Simulation summary

According to r2SCAN meta-GGA, the Ru_Mo + C_i defect complex in Mo in Im-3m, cubic (108-site supercell, 3.56 Å apart, sharing 2 host neighbours, C beside 6 Mo) has a relaxation volume change ΔV_rel on pairing of 0.0 Å3, a maximum host-atom displacement of 0.38 Å, a partial charge on ruthenium from Bader analysis of -0.82 e, a shortest Ru-Mo interatomic distance of 2.71 Å, a Ru off-site displacement of 0.05 Å and a partial charge on carbon from Bader analysis of -1.49 e. At the r2SCAN meta-GGA level, the Rh_Cu + H_i defect complex in Cu in Fm-3m, cubic (108-site supercell, 4.00 Å apart, sharing 1 host neighbour, H beside 6 Cu) shows a relaxation volume change ΔV_rel on pairing of 0.1 Å3, a maximum host-atom displacement of 0.05 Å, a partial charge on rhodium from Bader analysis of -0.43 e, a shortest Rh-Cu interatomic distance of 2.54 Å, a Rh off-site displacement of 0.01 Å and a partial charge on hydrogen from Bader analysis of -0.28 e. According to r2SCAN meta-GGA, the Pt_Ni + H_i defect complex in NiSi in Pnma, orthorhombic (MnP type structure, 96-site supercell, 2.16 Å apart, sharing no host neighbours, H beside 2 Ni) has a relaxation volume change ΔV_rel on pairing of 0.3 Å3, a maximum host-atom displacement of 0.15 Å, a partial charge on platinum from Bader analysis of -1.54 e, a shortest Pt-Si interatomic distance of 2.38 Å, a Pt off-site displacement of 0.07 Å and a partial charge on hydrogen from Bader analysis of -0.23 e.